| formula | symmetry | system | lab value | method | remark | result |
|---|---|---|---|---|---|---|
| Au₂Ge | I4₁/amd | - | - | r2SCAN+SOC | - | volume per atom 19 Å3/atom |
| MoMnO₄ | P2/c | Mn_Mo⁰ defect, supercell size: 24 atoms | - | LDA | not the ground state | computed occupied-unoccupied gap 0.000 eV |
| Zr₄CN₃ | Pm3̄m | V_C⁰ defect, relative to the pure elements, supercell of 32 atoms | - | SevenNet-l3i5 (machine-learned potential) | - | formation energy E_f 1.2 eV |
| rock-salt KCl | - | (110) face, slab thickness = 15.8 Å | KCl (Fm-3m): electron affinity = 0.38 eV (single crystal, additively coloured crystal with K colloids, 300-450 C, assuming metal work function 2.2 eV, electronic conductivity temperature dependence) | HSE | - | EA 1.2 eV |
| PbCdTe2 | R-3m | Al substituting for Cd, 25% Al | - | r2SCAN+SOC | - | density of electronic states g(E) within roughly 0.4 eV on either side of the Fermi level 0.199 states/eV per atom |
| Nb3Ga2 | P4/mbm | Sc substituting for Nb (4-fold site), 1 in 18 | - | r²SCAN | - | density of electronic states g(E) within roughly 0.4 eV on either side of the Fermi level 0.462 states/eV per atom |
| SnSiO₄ | Cmmm | - | - | GGA-PBEsol | - | conduction-band effective mass 0.27 m_e |
| InAl3As4 | R3m | - | - | LDA | - | computed largest energy gap near the Fermi level 0.581 eV; computed occupied-unoccupied gap 0.581 eV |
| HgSnS₂ | R3m | nanosheet, number of layers: 1 | - | rev-vdW-DF2 | - | average nearest-neighbor distance ⟨d_NN⟩ 2.568 Å; vertical distance between the top and bottom atoms 4.972 Å; lattice parameter along the a axis 4.109 Å |
| Ba2GeSi | Amm2 | (010) surface, 7.5 Å film | - | AM05 | doubtful: it includes the strain energy of another functional's geometry | surface energy 1.0 J/m2 |
| Hf₂SSe₃ | C2/m | nanosheet, layer count 2 | - | optB88-vdW | - | EA 5.3 eV |
| MoCrW₂O₁₂ | Cm | - | - | rVV10 | - | lattice parameter along the a axis 7.749 Å; b-axis lattice constant 7.346 Å; unit-cell edge length c 7.452 Å; D_calc 5.805 g cm⁻³; average nearest-neighbor distance ⟨d_NN⟩ 1.750 Å; conventional-cell β 107.4 deg |